Computed values

Task: estimate the HSEsol result for a sheet of MoReS4 (Pm) (1 layer).
Answer: computed E$_{gap}$ 0.97 eV

Q: What does DFT-r2SCAN give for neutral V$_{\mathrm{F}}$ in Pb$_2$Ti$_4$O$_9$F$_2$ (C2/m, #12) (supercell size: 34 atoms, reference: pure elements)?
A: The formation energy E$_f$ is 5.20 eV.

Task: estimate the DFT-PBEsol result for a thin film exposing the (10$\bar{1}$0) face of Ti$_2$ZnN (~13 Å thick, outermost Ti replaced by Zr).
Answer: average distance from each atom to its closest neighbor 2.203 Å, thickness d from the bottommost to the topmost atom 11.77 Å and separation between a replacement atom and the closest atom in the rest of the thin film 2.156 Å

Q: What does DFT-PBEsol give for neutral Si$_{\mathrm{Ge}}$ (site 1 of 2) in ZrGe$_2$Si$_3$N$_8$ (Cc, #9) (28 atoms per supercell)?
A: The computed widest DOS gap near the Fermi level E$_F$ is 2.876 eV and the computed E$_{gap}$ (HOMO-LUMO) is 2.876 eV.

Q: What does DFT (LDA) give for W$_{\mathrm{V}}$ in ZrVAg (P4/nmm, #129) (1 out of 8) (remark: doubtful: it includes the strain energy of another functional's geometry)?
A: The substitutional energy is -0.07 eV.

Q: What does DFT-HSE06 give for Al$_{\mathrm{Si}}$ (site 1 of 4) in Ge$_5$Si$_7$ (P$\bar{4}$m2, #115) (1 out of 28)?
A: The substitutional energy is 0.68 eV.

Q: What does DFT (LDA) give for a neutral P-on-As antisite in CaMg2PAs (P3m1) (45-atom cell, from the pure elements) (remark: doubtful: it includes the strain energy of another functional's geometry)?
A: The formation energy E$_f$ is 0.06 eV.

Task: estimate the DFT-r2SCAN result for the (110) surface of Pb5SSe4 (I4/m) (13.6 Å film).
Answer: VBM depth below vacuum 4.87 eV

Q: What does DFT-r2SCAN give for V substituting for Pd in delta-Pd2Al3 (P-3m1) (1 in 18) (remark: doubtful: the k-mesh, or the interpolation on it, may be too coarse)?
A: The lattice parameter a is 4.231 Å and the c-axis lattice parameter is 5.160 Å.

Q: What does DFT-r2SCAN give for neutral V$_{\mathrm{Hf}}$ (4-fold site) in Hf$_5$IrGa$_2$ (Fmmm, #69) (32 atoms per supercell)?
A: The DOS within ~0.4 eV of E$_F$ is 0.922 states/eV per atom.

Q: What does DFT-r2SCAN give for neutral Te$_{\mathrm{Bi}}$ (next to 2 Se and 4 Te) in a sheet of Bi$_2$Sb$_4$SeTe$_8$ (30 atoms per supercell)?
A: The thickness d from the bottommost to the topmost atom is 7.535 Å, the mean radial displacement of the defect's first coordination shell (positive outward) is 0.033 Å and the maximum host-atom displacement is 0.499 Å.

Task: estimate the DFT-PBEsol result for TaW2B4 (Immm).
Answer: ΔH$_f$ -0.55 eV/atom